Calculations on monoclinic Sn$_4$Ga$_2$In$_5$ in C2/m, #12 with HSE06 yield a density of states within about 0.4 eV of the Fermi level of 0.406 states/eV per atom. With PBEsol, we obtain for a neutral Ge vacancy (site 2 of 3) in SnGe in P-1 (24-atom cell) a density of states within about 0.4 eV of the Fermi level of 0.287 states/eV per atom. Calculations on a neutral vacancy on the Ba sublattice (next to 8 Ba) in tetragonal Sr$_4$Ba$_5$ in I4/mmm, #139 (27-atom simulation cell) with r2SCAN+SOC yield a density of states within about 0.4 eV of the Fermi level of 1.525 states/eV per atom. Calculations on orthorhombic Pb$_2$Sn$_2$Ir in Pnc2, #30 with r2SCAN yield a density of states within about 0.4 eV of the Fermi level of 0.393 states/eV per atom and an energy of mixing from IrSn4 and IrPb4 in the P4/nbm structure of 15.24 meV/atom. Calculations on tetragonal NiCo$_2$Rh in P4mm, #99 with PBEsol yield a density of states within about 0.4 eV of the Fermi level of 1.321 states/eV per atom, a spin polarisation near the Fermi level of -32.01 % and a largest spin moment on one atom of 1.776 μB. With MS0, we obtain for monoclinic Sn$_2$NiCa$_2$ in C2/m, #12 a density of states within about 0.4 eV of the Fermi level of 0.511 states/eV per atom. Calculations on P on the Te site (site 1 of 2) in monoclinic PtSnS$_3$Te in Cm, #8 (1-in-4 replacement) with LDA yield a density of states within about 0.4 eV of the Fermi level of 0.232 states/eV per atom. With MS-PBEl, we obtain for monoclinic MoTiHf$_2$C$_2$N$_2$ in C2, #5 a density of states within about 0.4 eV of the Fermi level of 0.341 states/eV per atom.